According to r2SCAN, UCr4C4 (space group I4/m) has a magnetic moment per atom of 0.0 μB per atom.

According to r2SCAN, Cu5La6Sb8 (space group I-4) has a magnetic moment per atom of 0.0 μB per atom.

According to r2SCAN, Rh2LaP2 (space group P4/nmm) has a magnetic moment per atom of 0.0 μB per atom.

According to r2SCAN+rVV10, NaB3O5 (space group Pna2_1) has a magnetic moment per atom of 0.0 μB per atom.

According to r2SCAN+rVV10, Ga2Li2C3 (space group P-3m1) has a magnetic moment per atom of 0.0 μB per atom.

At the HSE06 level, ordoñezite (ZnSb2O6) shows a magnetic moment per atom of 0.0 μB per atom.

According to r2SCAN+D4, BSCl (space group P-3m1) has a magnetic moment per atom of 0.0 μB per atom.

According to r2SCAN+U, Cu3CdO4 (space group Pm-3n) has a magnetic moment per atom of 0.0 μB per atom.

According to r2SCAN, B2AsP (space group Cmmm) has a magnetic moment per atom of 0.0 μB per atom.

At the r2SCAN level, Pb3Ge2Se6 (space group R-3c) shows a magnetic moment per atom of 0.0 μB per atom.

According to r2SCAN+rVV10, Bi7Na3K3Te14 (space group Pm) has a magnetic moment per atom of 0.0 μB per atom.

According to r2SCAN, TaZrHf2O3NS4 (space group P1) has a magnetic moment per atom of 0.0 μB per atom.

At the HSE06+D3 level, chalcopyrite ZnSiAs2 shows a magnetic moment per atom of 0.0 μB per atom.

According to HSEsol, Li2Cs2SeS (space group Pmma) has a magnetic moment per atom of 0.0 μB per atom.

According to r2SCAN+rVV10, BiY3Rb4O8 (space group P6_3/mmc) has a magnetic moment per atom of 0.0 μB per atom.

According to r2SCAN, CuNiZrLu7Ge6 (space group P-1) has a magnetic moment per atom of 0.0 μB per atom.